Simulation summary

Task: estimate the r2SCAN on HSE06 geometries result for an Y-on-Hf substitution complexed with interstitial Cu in monoclinic HfO₂ (charge +1, spin 1/2, about C1 symmetry, nucleus: Hf with 7 O at 2.05 to 2.20 Å and 1 Cu at 2.55 Å, 2.55 Å from the atom with the most spin) (remark: hardly checked against measurements for such a metal; the isotropic part lacks core polarization).
Answer: A_iso(¹⁷⁷Hf) -5.95 MHz and ¹⁷⁷Hf anisotropic hyperfine parameter b (A∥ = a + 2b) -0.31 MHz

Task: estimate the r2SCAN on HSE06 geometries result for Al on Si's site next to interstitial H in HfSiO4 [I41/amd] (charge +1, spin 1/2, about C1 symmetry, nucleus: Hf with 8 O at 2.05 to 2.31 Å, 2.2 Å from the atom with the most spin) (remark: the isotropic part lacks core polarization).
Answer: A_iso(¹⁷⁷Hf) -12.9 MHz and ¹⁷⁷Hf anisotropic hyperfine parameter b (A∥ = a + 2b) -0.64 MHz

Q: What does PBEsol on HSE06 geometries give for an Al-on-Zr substitution complexed with a F-on-O substitution in ordered Hf₀.₅Zr₀.₅O₂ [No. 7] (polar orthorhombic phase, Hf and Zr in alternate (001) planes, charge -1, spin 1/2, on the O site with 1 Hf and 2 Zr at a mean 2.11 Å, about C1 symmetry, nucleus: Hf with 7 O at 2.05 to 2.25 Å, 3.44 Å from the atom with the most spin) (remark: hardly checked against measurements for such a metal; the isotropic part lacks core polarization)?
A: The A_iso(¹⁷⁷Hf) is 31.3 MHz and the ¹⁷⁷Hf anisotropic hyperfine parameter b (A∥ = a + 2b) is -0.89 MHz.